Calculated properties

gas-phase dissociation W(C2Me2)(CO)5 → W(C2Me2)(CO)4 + CO, C2Me2: 2-butyne by r2SCAN-D4//ωB97X-D3(BJ) (remark: not checked against measurements) => bond dissociation energy at 0 K 0.96 eV
gas-phase dissociation W(CO)5(NMe3) → W(CO)5 + NMe3 by ωB97M-V//ωB97X-D3(BJ) (remark: not checked against measurements) => bond dissociation energy at 0 K 1.55 eV
gas-phase removal of the THF ligand from Pt(CO)2(thf) to give bare Pt(CO)2, thf: tetrahydrofuran by B2GP-PLYP-D3(BJ)//ωB97X-D3(BJ) (remark: not checked against measurements) => bond dissociation energy at 0 K 0.39 eV
gas-phase Mn(OH)(CH3COCHCOCH3) → Mn(OH) + CH3COCHCOCH3, acac: acetylacetonato by r2SCAN-D4//ωB97X-D3(BJ) (remark: not checked against measurements) => bond dissociation energy at 0 K 4.32 eV
gas-phase dissociation Sb(NEtMe)2(OH) → Sb(NEtMe)2 + OH by r2SCAN-D4//ωB97X-D3(BJ) (remark: not checked against measurements) => bond dissociation energy at 0 K 3.54 eV
the gas-phase dissociation SeCl(OtBu) → Se(OtBu) + Cl by PBE0-D3(BJ)//ωB97X-D3(BJ) (remark: not checked against measurements) => bond dissociation energy at 0 K 2.67 eV
gas-phase dissociation Ti(CH2tBu)Cl3 → Ti(CH2tBu)Cl2 + Cl by r2SCAN-D4//ωB97X-D3(BJ) (remark: not checked against measurements) => bond dissociation energy at 0 K 4.53 eV
the gas-phase dissociation GaCl2(NiPr2) → GaCl2 + NiPr2 by B2GP-PLYP-D3(BJ)//ωB97X-D3(BJ) (remark: not checked against measurements) => bond dissociation energy at 0 K 3.27 eV
gas-phase dissociation AlMe2(dmp) → AlMe2 + dmp, dmp: 3-dimethylaminopropyl by CCSD(T)//ωB97X-D3(BJ) (remark: not checked against measurements) => bond dissociation energy at 0 K 4.47 eV
gas-phase dissociation SbH(tBu)2 → Sb(tBu)2 + H by CCSD(T)//ωB97X-D3(BJ) (remark: not checked against measurements) => bond dissociation energy at 0 K 2.83 eV
the gas-phase dissociation HfCl4(PH3) → HfCl4 + PH3 by CCSD(T)//ωB97X-D3(BJ) (remark: not checked against measurements) => bond dissociation energy at 0 K 0.40 eV
the gas-phase dissociation NbCl4(NEtMe) → NbCl4 + NEtMe by PBE0-D3(BJ)//ωB97X-D3(BJ) (remark: not checked against measurements) => bond dissociation energy at 0 K 2.42 eV
gas-phase dissociation ScCl3(NMe3) → ScCl3 + NMe3 by ωB97M-V//ωB97X-D3(BJ) (remark: not checked against measurements) => bond dissociation energy at 0 K 1.84 eV
the gas-phase dissociation LaCl3(NMe3) → LaCl3 + NMe3 by B2GP-PLYP-D3(BJ)//ωB97X-D3(BJ) (remark: not checked against measurements) => bond dissociation energy at 0 K 1.65 eV
the gas-phase dissociation GaCl2(hfac) → GaCl(hfac) + Cl, hfac: hexafluoroacetylacetonato by PBE0-D3(BJ)//ωB97X-D3(BJ) (remark: not checked against measurements) => bond dissociation energy at 0 K 4.33 eV
the gas-phase dissociation Se(NH2)(OtBu) → Se(NH2) + OtBu by PBE0-D3(BJ)//ωB97X-D3(BJ) (remark: not checked against measurements) => bond dissociation energy at 0 K 2.16 eV